Computed values

RPBE//r2SCAN+rVV10 predicts that the reaction O-SiHCl2* + H2O → O-SiCl2(OH)* + H2 (co-reactant's ligand exchange; following O-H* + SiHCl3 → O-SiHCl2* + HCl; the grafted Si is bonded to one O of the surface) on α-cristobalite SiO2(101) with 4.9 single silanols per nm² (1.63 nm² cell) (remark: r2SCAN+rVV10 missed its lab check on barriers) has an energy barrier relative to the adsorbed reactants of 1.64 eV, a ΔETS (vs. separated reactants) of 1.27 eV and an activation barrier for the reverse reaction, starting from the adsorbed products of 2.15 eV.
HSE06 hybrid DFT predicts that the Ba–Ta complex (Ba_{Hf}–Ta_{Hf}) in baddeleyite-type hafnium oxide (charge -2, spin 1/2, about C1 symmetry, nucleus: Ta with 7 O at 1.94 to 2.35 Å, part of the defect and with the most spin) (remark: transition-metal guests' couplings missed their lab check; the orbital term is left out, and may be large; the isotropic part lacks core polarization; in a test radical the isotropic part was over 25% off the all-electron value) has a dipolar hyperfine coupling constant of ¹⁸¹Ta (T in A∥ = a_iso + 2T) of -70.8 MHz.
HSE06 hybrid DFT gives Ge on Hf's site near the interface of monoclinic HfO2(001) on amorphous SiO2 (0.5 Å into monoclinic HfO2 from interface 2, site bonded to 7 O) (remark: one site in one model; this method missed its lab check; includes rebonding) a mass-weighted structural difference between the equilibrium geometries in charge states 0 and -2 of 10.7 amu^½ Å.
r2SCAN+rVV10 predicts that the band of the symmetric Mo-N stretch of N bonded to C and three Mo (mixed with the motion of the slab's own bonds; one mode per cell) at the reacting site after the step NMe2* → NMe* + CH3* (earlier: NMe2 is adsorbed alone) on clean Mo(110) (cell area 1.1 nm²) (remark: not checked against measurements; the product may have lower forms) has a surface-normal component of the infrared intensity per cell of 0.0 km/mol.
r2SCAN on HSE06 geometries predicts that the Ga–Li complex (Ga_{Al}–Li_{Al}) in w-aluminum nitride (charge 0, spin 1, about Cs symmetry, nucleus: N with 3 Al at 1.89 to 1.92 Å and 1 Li at 2.21 Å, with the most spin) (remark: in a test radical the isotropic part was over 25% off the all-electron value) has a ¹⁴N isotropic hyperfine coupling constant of 20.1 MHz and a ¹⁴N anisotropic hyperfine constant b (A∥ = a + 2b) of 16.4 MHz.
r2SCAN meta-GGA predicts that Ti-site K in amorphous TiN (avg. over sites) (remark: a learned potential made the glass) has a Bader charge of K of 0.69 e, a VB(K) of 14.3 Å³, a magnetic moment on K of 0 Bohr magnetons and a dNN of K of 2.40 Å.
HSE06 ΔSCF on r2SCAN geometries predicts that a Zn atom (neighbours O at 1.91, 1.96 and 2.07 Å; H at 1.60 Å; nearest metal Zn at 2.82 Å; 1.6 Å from the defect) at an O vacancy with one H 2.3 Å away (charge -1; as H on metal; the missing O was bonded to 1 In and 3 Zn; the metals nearest to the vacant site are In at 1.5 Å, Zn at 1.7 Å, Zn at 1.9 Å, Zn at 2.4 Å and Zn at 3.4 Å) in amorphous InZnO_x (In/Zn = 1/1) (remark: not checked against measurements; a learned potential made the glass; it may ionize in a larger cell; metals trap two of the electrons, and in HSE06 such forms are almost never as stable as charge +1; without the cell's charged background, about 0.2 eV higher per unit of positive charge) has a Zn 2p core-level binding energy shift relative to the Zn average in the defect-free film of -0.12 eV.
r2SCAN+rVV10 gives polar orthorhombic (Pca21) Hf0.5Zr0.5O2 with Y on 12.5% of the cation sites and compensating vacancies on 3.12% of the O sites ((001) film at -2% biaxial strain, one quasi-random Hf14Zr14Y4O62 cell, uniform polarization reversal with oxygen crossing the cation planes, through Pbcm) a mean anion travel with respect to the cation sublattice of 0.809 Å and an effective charge of an anion over its travel of -1.96 e.
r2SCAN+rVV10 gives hexafluoroacetylacetone (enol) adsorbed on bare hexagonal La2O3(0001) (molecularly adsorbed at 0.83 per nm²) (remark: not checked against measurements) an Ead (negative values indicate attraction to the surface) of -2.39 eV.
PBEsol ΔSCF on HSE06 geometries gives an O atom (bonded to 2 Si at 1.62 Å with an angle of 128°; 3.1 Å from the defect's centre; 2.1 Å into the amorphous SiO2 from the interface) at an N dangling bond (backed by two Si) with O in place of the N (charge 0; 0.1 Å into the amorphous SiO2 from the interface) in a stack of nitrided SiO2 on Si(110) (remark: atoms' shifts narrowly missed their lab check; one small model of the interface) an O 1s CLS vs. the same atom with the defect absent of -0.27 eV, an O 1s binding-energy shift excluding final-state screening, vs. the same atom with no defect of -0.36 eV and a final-state contribution to the O 1s core-level shift relative to the same atom without the defect of 0.09 eV.
r2SCAN+rVV10 predicts that initially clean GaN(10-10) with 4.1 adsorbed HBr molecules per nm² (0.99 nm² surface cell) has a number of back bonds broken in the simulation cell of 0.
HSE06 ΔSCF gives a P atom (bonded to 1 P at 2.36 Å and 3 In at 2.46 to 2.57 Å; bonded to the added P; 2.2 Å into the InP from the interface) at P on In's site (charge 0; 0.4 Å into the InP from the interface) in a stack of Al2O3-covered, indium-terminated InP(001) (remark: atoms' shifts narrowly missed their lab check; one small model of the interface; this charge may be bound only by the small cell) a P 2p CLS vs. the same atom with the defect absent of 0.08 eV.
DD-PBE0 on HSE06 geometries gives the Ti–O complex (Ti_{Zr}–O_{i}) in baddeleyite (zirconia) (charge -1, spin 1/2, about C1 symmetry, nucleus: Zr with 8 O at 2.07 to 2.36 Å, 2.2 Å from the atom with the most spin) (remark: this charge is never the stable one; the isotropic part lacks core polarization) a ⁹¹Zr anisotropic hyperfine coupling constant b (A∥ = a + 2b) of 0.50 MHz.
PBEsol on rescaled r2SCAN geometries gives decohesion at a (111) layer of cadmium atoms substituting for iridium in iridium (Ir) (Fm-3m, no. 225) (Cd areal density 3.91 nm⁻², i.e. 1 per 4 in-plane primitive cells, uncharged cell, interlayer spacing 2.22 Å at the cut) (remark: not checked against measurements) an ideal work of separation to form two relaxed surfaces of 4.38 J/m^2.
HSE06 hybrid DFT predicts that an O vacancy with added Cl near the interface of amorphous Al2O3 on amorphous SiO2 (0.6 Å into the amorphous Al2O3 from interface 1) (remark: one site in one model; shallow levels aren't counted; includes a wider rearrangement of the stack; its depth differs with its charge) has a stable defect charge at EF − EV = 0, with EV that of a-Al2O3 of 1 e and a thermodynamically stable charge state for EF at the a-Al2O3 CBM of -1 e.
HSE06 at r2SCAN's lattice gives substitutional Na on the In site (Na_{In}) in bixbyite indium oxide (charge 0, C2 symmetry, local vibrational mode: the only one, mainly a stretch of O-O) (remark: its lab check passed, but had no case like this) a harmonic wavenumber of 901 cm⁻¹.
r2SCAN+rVV10 predicts that HfCp(NMe2)3 adsorbed on bare W(110) (coverage 0.88 per nm², intact) (remark: partly dissociated, with a bond stretched by over 18%) has a closest bonding distance of adsorbate Hf to surface W of 3.02 Å, a closest bonding distance of adsorbate C to surface W of 2.17 Å, a maximum adsorption-induced Hf–C bond length change of 2.727 Å, a maximum adsorption-induced Hf–N bond length change of 0.222 Å and a largest C-C bond length change upon adsorption of 0.097 Å.
r2SCAN meta-GGA predicts that the Cu-C pair (Cu on Co's site and interstitial C) in Co (Fm-3m) (108-site supercell, 1.93 Å apart, sharing 4 host neighbours, C beside 5 Co) has a magnetic moment on the Cu atom of 0.02 Bohr magnetons and a magnetic moment on the C atom of 0.14 Bohr magnetons.
RPBE-D3(0) on r2SCAN+rVV10 geometries predicts that a lone F atom on free-standing graphene with a 90°-rotated C-C bond (Stone-Wales defect) (remark: barely checked against measurements) has an E_ads at the preferred site (vs. isolated atom, > 0 if bound) of 2.51 eV, a ΔE relative to ½ F2, deepest site of -1.53 eV and a deepest-site energy referenced to an adatom on the defect-free sheet of -0.98 eV.
r2SCAN + T-matrix and Boltzmann transport gives P on Al's site in AlSb (F-43m) (charge +1, 1 unpaired electron, no free-carrier scattering) (remark: this method missed its lab check on dopants that give free carriers; the defect's scattering is probably a little low; leaves out scattering by the defect's spin or reorientation) a critical defect concentration for a 10% drop in κL at 300 K of 4.3e+18 cm⁻³ and a critical defect concentration for a 50% drop in κL at 300 K of 5.8e+19 cm⁻³.
r2SCAN-D4//ωB97X-D3(BJ) (ωB97X-V for some structures) predicts that the product complex of the gas-phase ligand exchange NiH(tmeda)Cl + AlH3 → NiH2(tmeda) + AlH2Cl (triplet; tmeda: tetramethylethylenediamine) (remark: not checked against measurements; a ground state's spin is unsure) has a ΔH(298 K) relative to separated reactants of -180.1 kJ/mol.
HSE06 on r2SCAN geometries predicts that an O atom (bonded to 1 Ga and 3 Zn at 1.92 to 2.13 Å) in amorphous GaZnO_x (Ga/Zn = 1/5) (defect-free, melt-quenched sample 5) (remark: such values missed their lab check; a learned potential made the glass; the sign means little, as η is near 1) has a ¹⁷O QCC (C_Q) of -4.01 MHz.
HSE06 on r2SCAN geometries gives an In atom (bonded to 6 O at 2.12 to 2.22 Å) in amorphous InZnO_x (In/Zn = 2/1) (defect-free, melt-quenched sample 4) (remark: such values missed their lab check, which had only other elements; a learned potential made the glass) a QCC C_Q for In-115 of 153 MHz.
r2SCAN with HSE06 band edges gives substitutional Ni on the Ti site (Ni_{Ti}) in anatase titanium dioxide (remark: a further charge may be stable; a charge may not be stable; the carriers may be the host's own; this method missed its lab check) a highest stable charge q of 4 e.